DFT results

Task: estimate the ωB97M-V//r2SCAN+rVV10 result for the reaction O-Mn(iPr-amd)* + N2H4 → O-Mn(NHNH2)* + HiPr-amd (co-reactant's ligand exchange; following O-H* + Mn(iPr-amd)2 → O-Mn(iPr-amd)* + HiPr-amd; the grafted Mn is bonded to one O and one OH of the surface; iPr-amd = N,N'-diisopropylacetamidinato) on α-cristobalite SiO2(101) with 4.9 single silanols per nm² (1.63 nm² cell) (remark: not checked against measurements).
Answer: adsorption energy before reaction (negative if bound) -1.12 eV, reaction energy (from the separated reactants to the separated products) 0.87 eV, reaction energy (from the separated reactants to the adsorbed products, before desorption) -0.45 eV and desorption energy of the gaseous product 1.32 eV